First-principles data

| Crystal | Space group | Functional | Result |
|---|---|---|---|
| WOBr3 | Immm | r2SCAN+rVV10 | lowest optical vibration 15 cm⁻¹ |
| NaC2O2 | P2_1/c, No. 14 | r2SCAN+rVV10 | lowest optical vibration 79 cm⁻¹; highest vibration at Γ, with the longitudinal shift 1828 cm⁻¹; total width of the hyperbolic ranges 269 cm⁻¹; lowest polar vibration 144 cm⁻¹ |
| B2O3-II | - | r2SCAN+rVV10 | lowest optical vibration 301 cm⁻¹; highest vibration at Γ, with the longitudinal shift 1540 cm⁻¹; total width of the hyperbolic ranges 649 cm⁻¹; lowest polar vibration 602 cm⁻¹ |
| Pb2ZrS4 | I4/mmm | r2SCAN+rVV10 | lowest optical vibration -104 cm⁻¹; highest vibration at Γ, with the longitudinal shift 434 cm⁻¹ |
| Cs2KTlF6 | Fm-3m, No. 225 | r2SCAN meta-GGA | lowest optical vibration -35 cm⁻¹ |
| NaLaSe2 | R-3m, No. 166 | r2SCAN+rVV10 | lowest optical vibration 111 cm⁻¹; highest vibration at Γ, with the longitudinal shift 218 cm⁻¹; frequency of Na in step with its own copies 141 cm⁻¹ |
| orthorhombic HgO | - | r2SCAN+D4 | lowest optical vibration 36 cm⁻¹; highest vibration at Γ, with the longitudinal shift 670 cm⁻¹; total width of the hyperbolic ranges 262 cm⁻¹; lowest polar vibration 62 cm⁻¹ |
| NaGaCl4 | I-42m | r2SCAN+rVV10 | lowest optical vibration 62 cm⁻¹; highest vibration at Γ, with the longitudinal shift 400 cm⁻¹; frequency of Na in step with its own copies 95 cm⁻¹ |
| Li2ZnSe2 | P2/m, No. 10 | r2SCAN+rVV10 | lowest optical vibration 52 cm⁻¹; highest vibration at Γ, with the longitudinal shift 413 cm⁻¹; total width of the hyperbolic ranges 208 cm⁻¹ |
| Nb2Mo2O11 | C2/m, No. 12 | r2SCAN+D4 | lowest optical vibration 46 cm⁻¹; highest vibration at Γ, with the longitudinal shift 1056 cm⁻¹; total width of the hyperbolic ranges 728 cm⁻¹; lowest polar vibration 163 cm⁻¹ |
| VO2(OH) | Cc, No. 9 | r2SCAN+rVV10 | lowest optical vibration 68 cm⁻¹; highest vibration at Γ, with the longitudinal shift 3394 cm⁻¹ |
| NaAlS2 | I4/mcm, No. 140 | r2SCAN+rVV10 | lowest optical vibration 85 cm⁻¹; highest vibration at Γ, with the longitudinal shift 507 cm⁻¹; frequency of Na in step with its own copies 130 cm⁻¹ |